Simulation summary

According to hybrid DFT (HSE06), a (10-10) film of Mg3La3PdIn2 (about 13 Å thick (on the ordered crystal's own axes), with Al for the outermost In) has a work function of 2.9 eV. According to DFT (r2SCAN), monoclinic RbCdSbBr2Cl4 (C2) has a bulk modulus of 14 GPa. At the DFT (LDA) level, a (1 1 0)-oriented surface of tetragonal Ca3Mg2Ag (P4/mmm) (7.9 Å thick film) (remark: doubtful: it includes the strain energy of another functional's geometry) shows a surface energy of 0.8 J/m². According to DFT (PBEsol), monoclinic Mg3ZnIn (C2/m) has a calculated band gap of 0.0 eV. According to r2SCAN+SOC, a neutral C vacancy (next to 3 Ti and 3 W) in Ti4WC4N (R-3m) (40-atom cell, from the pure elements) (remark: doubtful: it includes the strain energy of another functional's geometry) has a defect formation energy of 0.1 eV. At the hybrid DFT (HSE06) level, trigonal Mg3Y3Rh2Zn (P31m) shows a density of states within about 0.4 eV of the Fermi level of 0.538 states/eV per atom. At the DFT (PBEsol) level, a (10-10)-oriented surface of trigonal V2Ru (P-3m1) (10.7 Å thick film) shows a density of states within about 0.2 eV of the Fermi level of 1.017 states/eV per atom. According to DFT (PBEsol), a Hg_In center in a sheet of InSbSe3 (sublattice concentration 1/4) has a work function of 5.4 eV.